DFT results

4H-silicon carbide (P6<sub>3</sub>mc, no. 186), As<sub>Si</sub>-Vac<sub>C</sub> pair, hexagonal-site C plus hexagonal-site Si, spin moment 1 μB at q = +2, 0 μB at q = +1
functional: r2SCAN
remark: such energies were too low in their lab check
vertical emission energy for radiative capture of an electron by the defect in charge state +2: 1.67 eV
vertical optical ionization energy, electron to the conduction band, initial charge state +1: 2.49 eV
photon energy of vertical emission on hole capture at charge +1, if radiative: 0.12 eV
vertical optical transition energy for hole ionization at q = +2: 0.94 eV

alpha-quartz silicon dioxide (P3<sub>2</sub>21, no. 154), Fe<sub>i</sub>, μ<sub>tot</sub>(q = -1) = 3 μB, μ<sub>tot</sub>(q = -2) = 2 μB, q = -1 in a metastable atomic configuration
functional: DD-r2SCAN
remark: such values missed their lab check
vertical emission energy for radiative capture of an electron by the defect in charge state -1: 0.34 eV
vertical optical ionization energy, electron to the conduction band, initial charge state -2: 3.19 eV
photon energy of vertical emission on hole capture at charge -2, if radiative: 7.39 eV
vertical optical transition energy for hole ionization at q = -1: 10.24 eV

monoclinic hafnia (P2<sub>1</sub>/c, no. 14), Mg<sub>Hf</sub>, spin-polarized, total moment 1 μB at charge state -1 and 0 μB at charge state -2
functional: DD-r2SCAN
remark: one charge is never the lowest (negative U); such values missed their lab check
vertical emission energy for radiative capture of an electron by the defect in charge state -1: 3.53 eV

beta-silicon nitride (P6<sub>3</sub>/m, no. 176), Hf<sub>Si</sub>, spin-polarized, total moment 0 μB at charge state 0 and 1 μB at charge state -1
functional: HISS
remark: such values missed their lab check
vertical emission energy for radiative capture of an electron by the defect in charge state 0: 0.40 eV
vertical optical ionization energy, electron to the conduction band, initial charge state -1: 2.45 eV
photon energy of vertical emission on hole capture at charge -1, if radiative: 4.18 eV
vertical optical transition energy for hole ionization at q = 0: 6.23 eV

corundum (aluminum oxide), P<sub>O</sub>, spin-polarized, total moment 1 μB at charge state +4 and 0 μB at charge state +3
functional: HISS
remark: it has rearranged away from the named sites; an unsure charge correction; such values missed their lab check
vertical emission energy for radiative capture of an electron by the defect in charge state +4: 3.91 eV
vertical optical ionization energy, electron to the conduction band, initial charge state +3: 7.61 eV
photon energy of vertical emission on hole capture at charge +3, if radiative: 1.84 eV
vertical optical transition energy for hole ionization at q = +4: 5.54 eV

Si2N2O (Cmc21), vacancy of O, net spin 1 μB at charge +1 and 0 μB at charge 0
functional: HSE06
remark: one charge is never the lowest (negative U); such energies were too low in their lab check
vertical emission energy for radiative capture of an electron by the defect in charge state +1: 3.77 eV
vertical optical transition energy for hole ionization at q = +1: 2.82 eV

hexagonal gallium(III) nitride, Li<sub>Ga</sub>-H<sub>i</sub> pair, spin-polarized, total moment 2 μB at charge state +1 and 1 μB at charge state 0
functional: HSE06
remark: such energies were too low in their lab check
vertical emission energy for radiative capture of an electron by the defect in charge state +1: 2.49 eV
vertical optical transition energy for hole ionization at q = +1: 0.72 eV

hafnium orthosilicate (I4<sub>1</sub>/amd, no. 141), Vac<sub>Si</sub>, μ<sub>tot</sub>(q = +2) = 4 μB, μ<sub>tot</sub>(q = +1) = 3 μB, q = +1 in a metastable atomic configuration
functional: DD-r2SCAN
remark: the same atoms are lower as another defect; such values missed their lab check
vertical emission energy for radiative capture of an electron by the defect in charge state +2: 5.80 eV
vertical optical transition energy for hole ionization at q = +2: 2.79 eV

zinc blende SiGe, H<sub>i</sub>, ordered-alloy cell, N↑ − N↓ equivalent to 1 μB with defect charge 0 and 0 μB with defect charge -1
functional: DD-r2SCAN
remark: one charge is never the lowest (negative U); such values missed their lab check
vertical emission energy for radiative capture of an electron by the defect in charge state 0: 0.79 eV
vertical optical ionization energy, electron to the conduction band, initial charge state -1: 1.00 eV
photon energy of vertical emission on hole capture at charge -1, if radiative: 0.09 eV
vertical optical transition energy for hole ionization at q = 0: 0.31 eV

monoclinic gallium(III) oxide, Ag<sub>Ga</sub>, Ga sublattice position coordinated by 6 O atoms, mean separation 2.00 Å, total spin magnetization 1 μB (charge state -1), 0 μB (charge state -2)
functional: r2SCAN
remark: the host also self-traps holes; such energies were too low in their lab check
photon energy of vertical emission on hole capture at charge -2, if radiative: 1.55 eV

IGZO (P2/m, no. 10), Vac<sub>Ga</sub>-H<sub>i</sub> pair, ordered cations, spin moment of 0 μB in the 0 charge state and 1 μB in the -1 charge state, with the 0 state in a metastable geometry
functional: DD-r2SCAN
remark: one charge is never the lowest (negative U); a lower electronic state was found; such values missed their lab check
vertical emission energy for radiative capture of an electron by the defect in charge state 0: 3.15 eV
vertical optical transition energy for hole ionization at q = 0: 0.93 eV

cubic gallium(III) arsenide, Pt<sub>Ga</sub>, spin-polarized, total moment 1 μB at charge state 0 and 0 μB at charge state -1
functional: HSE06
remark: the spin is unsure; a lower electronic state was found; such energies were too low in their lab check
vertical emission energy for radiative capture of an electron by the defect in charge state 0: 0.50 eV
vertical optical ionization energy, electron to the conduction band, initial charge state -1: 0.84 eV
photon energy of vertical emission on hole capture at charge -1, if radiative: 0.51 eV
vertical optical transition energy for hole ionization at q = 0: 0.85 eV

diamond cubic Si (Fd-3m), B on Si's site next to Zn on Si's site, net spin 1 μB at charge 0 and 0 μB at charge -1
functional: HSE06
remark: the spin is unsure; such energies were too low in their lab check
vertical emission energy for radiative capture of an electron by the defect in charge state 0: 0.77 eV
vertical optical transition energy for hole ionization at q = 0: 0.37 eV

diamond-cubic Ge (Fd-3m), Hg on Ge's site, net spin 2 μB at charge 0 and 1 μB at charge -1
functional: HSE06
remark: the spin is unsure; less sure for a partly filled level; depends on the cell's size; such energies were too low in their lab check
vertical emission energy for radiative capture of an electron by the defect in charge state 0: 0.58 eV
vertical optical ionization energy, electron to the conduction band, initial charge state -1: 0.66 eV
photon energy of vertical emission on hole capture at charge -1, if radiative: 0.13 eV
vertical optical transition energy for hole ionization at q = 0: 0.21 eV

monoclinic zirconium dioxide, Vac<sub>Zr</sub>, μ<sub>tot</sub>(q = -1) = 1 μB, μ<sub>tot</sub>(q = -2) = 0 μB, q = -1 in a metastable atomic configuration
functional: DD-r2SCAN
remark: one charge is never the lowest (negative U); such values missed their lab check
vertical emission energy for radiative capture of an electron by the defect in charge state -1: 1.96 eV
vertical optical ionization energy, electron to the conduction band, initial charge state -2: 5.19 eV

wurtzite aluminum nitride (P6<sub>3</sub>mc, no. 186), Be<sub>Al</sub>-Vac<sub>Al</sub> pair, μ<sub>tot</sub>(q = +1) = 1 μB, μ<sub>tot</sub>(q = 0) = 0 μB, q = 0 in a metastable atomic configuration
functional: HSE06
remark: the same atoms are lower as another defect; such energies were too low in their lab check
vertical emission energy for radiative capture of an electron by the defect in charge state +1: 3.22 eV
vertical optical ionization energy, electron to the conduction band, initial charge state 0: 4.71 eV
photon energy of vertical emission on hole capture at charge 0, if radiative: 0.88 eV
vertical optical transition energy for hole ionization at q = +1: 2.37 eV

bixbyite In2O3 (Ia-3), Li on In's site, on the In site with 6 O neighbours at a mean 2.19 Å, net spin 1 μB at charge -1 and 0 μB at charge -2
functional: HSE06
remark: one charge is never the lowest (negative U); such energies were too low in their lab check
vertical emission energy for radiative capture of an electron by the defect in charge state -1: 0.05 eV
vertical optical ionization energy, electron to the conduction band, initial charge state -2: 2.12 eV